Calculated properties

Calculations on Cu1 Sn1 [P2$_{1}$/m, No. 11] with DFT (PBEsol) (remark: without LO-TO splitting) yield a top zone-centre optical mode of 200 1/cm. With DFT (PBEsol), we obtain for Al1 Ge1 W4 [I422, No. 97] (constrained to the Ta$_{4}$AlGe lattice) a softest optical mode frequency at q = 0 (negative if unstable) of 76.90 1/cm. With DFT (PBEsol), we obtain for Ir1 Ti1 [Cmcm, No. 63] a density of states within about 0.2 eV of the Fermi energy of 0.870 states/eV per atom, a Voigt–Reuss–Hill shear modulus of 87.11 GPa, a Young's modulus (Voigt–Reuss–Hill average) of 233.9 GPa, a Hill-averaged Poisson ratio of 0.343, an isotropic aggregate V$_{P}$ of 5.162 km/s and a transverse elastic wave velocity in the polycrystal of 2.525 km/s. With DFT (r2SCAN), we obtain for Cu2 La2 Sn1 [Cmmm, No. 65] a ΔH$_{f}$ of -0.5 eV/atom. Calculations on Ir1 V3 Zr2 [R$\bar{3}$m, No. 166] with DFT (r2SCAN) yield an a-axis lattice constant of 5.183 Å, a unit-cell edge length c of 12.77 Å, a mass density of 8.844 g cm⁻³ and a mean nearest-neighbour distance of 2.742 Å. Calculations on MgPtIn [F-43m] with DFT-LDA yield a ΔH$_{f}$ of -0.6 eV/atom. With DFT (r2SCAN), we obtain for Bi1 O1 S2 Y1 [Ima2, No. 46] an atomic volume of 21 Å3/atom. Calculations on HgMg3Se4 [Amm2] with DFT-LDA yield an atomic volume of 26 Å3/atom. Calculations on copper aluminum ditelluride [I$\bar{4}$2d, No. 122] (biaxial ε$_{∥}$ = -2.4%, (001) plane) with DFT (PBEsol) yield a computed band gap of 1.2 eV. As measured, unstrained CuAlTe2 (chalcopyrite, I-42d) has a band gap of 2.06 eV (300 K). Calculations on YZrAs [P4/nmm] with optB86b-vdW yield a ΔH$_{f}$ of -1.1 eV/atom. With MACE-MPA-0 (machine-learned potential), we obtain for NaCa2AlS4 [I-42m] a ΔH$_{f}$ of -1.6 eV/atom. Calculations on N3 Sc2 Ti1 [I4/mmm, No. 139] with SevenNet-l3i5 (machine-learned potential) yield an elastic stiffness c44 of 132.3 GPa, a Hill-averaged Poisson ratio of 0.251, an isotropic aggregate V$_{P}$ of 9.449 km/s, a transverse elastic wave velocity in the polycrystal of 5.451 km/s and a Debye temperature from elastic constants of 814.4 K.